First-principles data

| compound | space group | functional | density [g/cm³] | energy above competing phases [meV/atom] | cohesive energy [eV/atom] | states at Fermi level [per eV per atom] |
|---|---|---|---|---|---|---|
| Lu2Sb2Zr | P4/nmm | r²SCAN+rVV10 | 8.86 | 6 | 5.15 | 0.43 |